DFT results

Calculations on GdGa3O6 [#12] with SevenNet-0 (machine-learned potential) yield a bulk modulus of 120 GPa.
With DFT-PBEsol, we obtain for Al5NP3As [Imm2] a bulk modulus of 95 GPa.